optB86b-vdW run on PtTeCl2 (space group P21/m), Bi substituting for Pt, 1 in 8 finished: theoretical gap between filled and empty levels = 0.137 eV
rMS-RPBEl run on Nb, slab model of the (001) surface, thickness of about 14 Å, with substitution of the outermost Nb by Mo finished: work function = 4.2 eV
AM05 run on Pb2IrLiO6 (space group R3), In-on-Pb substitution (In_Pb) (site 2 of 2), site fraction 1/8 finished: density of states within about 0.4 eV of the Fermi level = 0.386 states/eV per atom
HSE06+D3(BJ) run on NbWS3Se (space group P21/m), sheet, 2 layers finished: theoretical band gap = 0.0 eV
HISS+SOC run on BiAgSr (space group F-43m), (110) surface plane, 12.5 Å thick film finished: theoretical smallest direct gap = 0.492 eV
DFT-PBEsol run on Zn3Mg2S2Te3 (space group Cm), neutral Zn vacancy (V_Zn) (site 2 of 3), calculated in a cell of 30 atoms (remark: doubtful: the moment doesn't fit the electron count, so bands are partly filled on this k-mesh) finished: net spin moment of the cell = 0.725 μB, largest spin moment on one atom = 0.080 μB
HSE03 run on HgPdCs2Cl6 (space group I4/mmm), (100) surface plane, 14.8 Å thick film finished: theoretical band gap = 2.5 eV
DFT-r2SCAN run on Cu2RbFrTe2 (space group Cm), (010) surface plane, 4.3 Å thick film finished: mean distance to the nearest neighbour = 2.801 Å, distance between the film's outermost nuclei = 4.242 Å, shortest distance between two atoms = 2.318 Å
DFT (LDA) run on Al3Sc4YN8 (space group R3m), As-on-N substitution (As_N) (site 7 of 8), with 3.12% arsenic finished: theoretical gap between filled and empty levels = 0.078 eV
DFT-r2SCAN run on beta-Nb2C (space group P-31m), As substituting for Nb, 1 in 18 finished: substitution energy = 3.5 eV
r²SCAN+D3(BJ)-ATM run on Ta2LiNaS4 (space group P-3m1), (11-20) surface plane, 8.3 Å thick film finished: ionization energy = 3.8 eV
DFT-r2SCAN run on Cr2MoNbC2 (space group P4mm), (110) surface plane, 4.3 Å thick film finished: work function = 4.3 eV
mTASK run on AgCu2PS4 (space group Pmn21), I substituting for S (site 2 of 3), 1 in 16 finished: net spin moment of the cell = 0.995 μB, largest spin moment on one atom = 0.250 μB
DFT-HSE06 run on PtScRa2O6 (space group Fm-3m), Cl-on-O substitution (Cl_O), site fraction 1/24 (remark: doubtful: the cells may be in different spin or electronic states, so their differences needn't come from the stated change) finished: substitution energy = 0.4 eV
DFT (LDA) run on Al5NiRh2Ru2, slab model of the (110) surface, roughly 8 angstroms thick finished: work function = 4.8 eV
DFT-r2SCAN run on Nb5W2 (space group I4/mmm), (100) surface, 4.8 Å film finished: work function = 3.5 eV